Computed values

Within r²SCAN, intermetallic NbMo5 in Cmmm is found to have a lowest zone-center optical phonon frequency (negative if imaginary) of 146.5 cm^-1.
chalcopyrite copper aluminium ditelluride ((100) in-plane biaxial strain of +3%) was studied in r²SCAN, where its cell volume per atom equals 28.1 A^3/atom.
barium titanium nitride (BaTiN2) in I-42d was studied in HSE06, where its calculated lowest direct bandgap equals 2.793 eV.
scandium zinc germanide (ScZn2Ge) in P4/mmm was studied in PET-MAD-S 1.6 (machine-learned potential), where its K0 equals 87 GPa.